First-principles data

Compound, Space group, System, Functional, Remark, Result
In2Al, "Fddd, No. 70", "neutral missing In atom (13-fold site), 36-atom cell", hybrid DFT (HSE06), -, density of states N(E) averaged over approximately EF ± 0.4 eV 0.400 states/eV per atom
Sn3Si6C, Imm2, "(010) surface, 5.9 Å film", DFT (r2SCAN), -, E_surf 1.07 J m⁻²
MgZr2N3, "Pnma, No. 62", -, DFT (r2SCAN), -, average volume per atom 11.6 Å^3/atom
Co6Zn2C, P4/mmm, -, DFT (PBEsol), -, unit cell dimension a 3.691 Å; lattice constant c 6.885 Å; mass density 8.790 g/cm³; nearest-neighbor distance averaged over all atoms 2.129 Å; mean Co NN distance 2.048 Å
bismuth niobate, "P-1, No. 2", "Pt-for-Nb substitution (site 1 of 2), 1 in 4", DFT (r2SCAN), -, substitution energy E_sub 9.23 eV
TaPd3 (001), "P21/m, No. 11", 9.0 Å film, DFT (r2SCAN), -, nearest-neighbor distance averaged over all atoms 2.653 Å; z_max − z_min of the slab's atomic positions 6.934 Å; minimum atomic pair distance r_min 2.577 Å
Pt2CuAl (100), "I4/mmm, No. 139", 4.0 Å film, DFT (PBEsol), -, calculated energy band gap 0.00 eV
Pt5Au (110), "P4/mmm, No. 123", 3.9 Å film, r²SCAN+SOC, doubtful: it includes the strain energy of another functional's geometry, E_surf 1.91 J m⁻²
Ca3IrSn3 (001), "C2/m, No. 12", 14.3 Å film, DFT (r2SCAN), -, workfunction 3.76 eV
La5YP2S4, "P1, No. 1", -, PET-MAD-S 1.6 (machine-learned potential), -, arithmetic mean of the Voigt and Reuss shear moduli 44.58 GPa; VRH-averaged elastic modulus E 112.0 GPa; Γ-point frequency of the computational cell's topmost phonon branch 274.9 1/cm; formation energy referenced to the C2/m phases of Y3PS2 and La3PS2 12.84 meV atom⁻¹; Voigt-Reuss-Hill Poisson ratio ν_VRH 0.256; polycrystalline longitudinal sound velocity 5.068 km/s
Hf2Zn3Ga, Pmm2, -, r²SCAN-L, -, density of states N(E) averaged over approximately EF ± 0.4 eV 0.433 states/eV per atom
Hf3Pd2NiGaAl2, -, "(010) surface slab, about 12 Å thick ({10-10} on the underlying hexagonal axes)", optB88-vdW, -, density of states N(E) averaged over approximately EF ± 0.2 eV 0.625 states/eV per atom
Ni2CuAg5Al2, "Pm, No. 6", -, WC, -, total magnetic moment per atom 0.07 μ_B/atom
V6MnCo, "P4/mmm, No. 123", "neutral H interstitial defect, 32-atom cell, from the pure elements", r²SCAN-L, doubtful: it includes the strain energy of another functional's geometry, ΔEf 0.15 eV
Ba2Ta2O7, C2/m, "(110) surface, 18.6 Å film", hybrid DFT (HSE06), -, nearest-neighbor distance averaged over all atoms 1.981 Å; z_max − z_min of the slab's atomic positions 17.33 Å; minimum atomic pair distance r_min 1.814 Å
Cd2Zn2S3Te (11-20), "R3m, No. 160", 8.1 Å film, DFT (r2SCAN), -, valence band maximum below the vacuum level 5.80 eV
Hf5Si4, "P-31m, No. 162", "neutral missing Hf atom (8-fold site), 54-atom cell, Si-rich", SevenNet-l3i5 (machine-learned potential), -, ΔEf 1.04 eV
Ba2Sr2Ga12Al3In, "I4mm, No. 107", -, DFT (PBEsol), doubtful, density of states N(E) averaged over approximately EF ± 0.4 eV 0.298 states/eV per atom
InSbS, "C2/m, No. 12", -, optB86b-vdW, -, hole effective mass (harmonic mean over directions) 0.559 m0
tetragonal perovskite cesium strontium chloride, -, "I-for-Cl substitution (2-fold site), 1 in 18", DFT (PBEsol), -, substitution energy E_sub 0.98 eV
Cs2AgAuBr2Cl4, "Fmmm, No. 69", -, DFT (r2SCAN), -, calculated energy band gap 0.61 eV
ThN, -, "(001) film, about 13 Å thick", HISS, -, density of states N(E) averaged over approximately EF ± 0.2 eV 0.346 states/eV per atom
Mg4Rh3Cu, I4/mmm, "(100) surface, 8.7 Å film", HISS, -, density of states N(E) averaged over approximately EF ± 0.2 eV 0.226 states/eV per atom
Mg7Au, "Fm-3m, No. 225", "Ca-for-Mg substitution (next to 12 Mg), 1 in 56", PET-OMat-S (machine-learned potential), -, substitution energy E_sub 0.71 eV